Calculated properties

Task: estimate the r2SCAN result for BaMg₂LaCo (P4/mmm).
Answer: density of states within about 0.4 eV of the Fermi level 0.679 states/eV per atom

Task: estimate the SG4 result for the LaZnPS(112̄0) surface (R3̄m) (10.8 Å thick film).
Answer: electron affinity 2.91 eV

Q: What does SevenNet-l3i5 (machine-learned potential) give for a Cu atom occupying a Ni lattice site in Zr₂Ni₂Ag (P4/mbm) (1 of 12 replaced)?
A: The substitution energy is 0.76 eV.

Task: estimate the r²SCAN+rVV10 result for a neutral vacancy on the In sublattice (site 2 of 3) in ScIn₆AlN₈ (C2/m) (simulation box of 32 atoms).
Answer: net spin moment of the cell 3 μB and largest spin moment on one atom 0.432 μB

Task: estimate the HSE12 result for the (11-20) surface of EuPdP (P63/mmc) (6.2 Å film).
Answer: net magnetic moment 2.16 μB/atom

Task: estimate the HSE06+D3(BJ) result for VSn₂Se₆ (R3̄) (remark: not the ground state; doubtful: it includes the strain energy of another functional's geometry).
Answer: formation energy -0.43 eV/atom

Q: What does HSE03 give for a sheet of SiAsS (P-1) (1 layer)?
A: The ionization energy is 5.94 eV.

Q: What does BEEF-vdW give for the Ti₂TaRh₃(110) surface (P4/mmm) (8.2 Å thick film)?
A: The work function is 4.35 eV.

Q: What does PBEsol give for a vanadium atom occupying a Nb lattice site in Cs₂NaNbOF₅ (I4mm) (1 of 4 replaced) (remark: doubtful: the run may have ended in a false, metastable or unconverged electronic or spin state)?
A: The spin polarisation near the Fermi level is 59.98 % and the net spin moment of the cell is 2.15 μB.

Task: estimate the r²SCAN+SOC result for the Ti₃Nb₂C₄(001) surface (C2/m) (13.1 Å thick film).
Answer: work function 3.42 eV

Task: estimate the MGGAC result for AgHg2AlS4 (I-42m).
Answer: calculated widest gap near the Fermi level 1.363 eV and calculated gap between filled and empty levels 1.363 eV

Task: estimate the HSE06 result for Hf₄ZnInC₂ (P6̄m2).
Answer: calculated band gap 0.00 eV

Task: estimate the PBEsol result for YZrZn2 (Fm-3m).
Answer: volume 19.7 Å³/atom

Q: What does r²SCAN+D4 give for an In atom occupying a Si lattice site in Cd₄SiSe₆ (Cc) (1 of 4 replaced) (remark: doubtful)?
A: The net spin moment of the cell is 0.290 μB and the largest spin moment on one atom is 0.097 μB.

Q: What does HSEsol give for the MgLaCu₂Al(100) surface (I4̄m2) (8.3 Å thick film)?
A: The work function is 3.42 eV.

Task: estimate the PBEsol result for the BaCo₂B₂(100) surface (I4/mmm) (12.6 Å thick film).
Answer: density of states within about 0.2 eV of the Fermi level 0.572 states/eV per atom

Task: estimate the LDA result for the Y₃Ag₂In(101) surface (P4/mmm) (13.7 Å thick film).
Answer: density of states within about 0.2 eV of the Fermi level 0.985 states/eV per atom

Q: What does r2SCAN give for neutral interstitial Ga in Zr₄FeGa (P4/mcc) (24-site supercell, all Δμ = 0 relative to the elemental phases)?
A: The formation energy is 0.02 eV.

Q: What does r2SCAN give for a neutral Al-on-In antisite (site 1 of 2) in In2Ga2Al3N7 (Cm) (28-atom cell, from the pure elements)?
A: The formation energy is -3.16 eV.

Q: What does TM give for Sc6PdSi2 (P-62m) (remark: doubtful: it includes the strain energy of another functional's geometry)?
A: The formation energy is -0.59 eV/atom.

Task: estimate the r2SCAN result for the MgSc₂Ni(110) surface (P4/mmm) (9.0 Å thick film).
Answer: mean distance to the nearest neighbour 2.682 Å, distance between the film's outermost nuclei 6.873 Å and shortest distance between two atoms 2.492 Å

Task: estimate the HSE06 result for a neutral vacancy on the Ca sublattice in Ca₂Pd₃AgSb₄ (P4̄m2) (simulation box of 30 atoms).
Answer: density of states within about 0.4 eV of the Fermi level 0.376 states/eV per atom

Q: What does PBEsol give for Hf4NO (P21/c)?
A: The formation energy is -1.58 eV/atom.

Task: estimate the r²SCAN+rVV10 result for the NiBi₂(110) surface (Pa3̄) (4.6 Å thick film).
Answer: work function 4.21 eV

Task: estimate the r2SCAN result for a neutral Mn vacancy in cotunnite-type MnF2 (Pnma) (24-atom cell) (remark: not the ground state).
Answer: net spin moment of the cell 33 μB and largest spin moment on one atom 4.384 μB

Q: What does OFR2 give for neutral interstitial Al in Y₃IrNi₂Al₃ (P31m) (27-site supercell, all Δμ = 0 relative to the elemental phases) (remark: doubtful: it includes the strain energy of another functional's geometry)?
A: The formation energy is 0.69 eV.

Q: What does MACE-MPA-0 (machine-learned potential) give for the FeNi₄Al(100) surface (C2/m) (15.2 Å thick film)?
A: The surface energy is 2.55 J/m2.

Task: estimate the HSE06+D3(BJ) result for As substituting for Se (site 1 of 4) in TiZr2TaSe8 (C2/m) (1 in 16).
Answer: substitution energy 1.18 eV

Q: What does AM05 give for Sc₃NiAl₅ (P31m)?
A: The density of states within about 0.4 eV of the Fermi level is 0.393 states/eV per atom.

Q: What does DSH give for Cd₃Sn₃WO₁₂ (R3)?
A: The calculated widest gap near the Fermi level is 3.860 eV and the calculated gap between filled and empty levels is 3.860 eV.

Task: estimate the r2SCAN result for Re3Fe3AlGa (Fmmm).
Answer: net magnetic moment 1.00 μB/atom

Q: What does PBEsol+SOC give for LiRaFeF₆ (P312)?
A: The largest spin moment on one atom is 4.140 μB and the largest orbital moment on one atom, in size is 0.013 μB.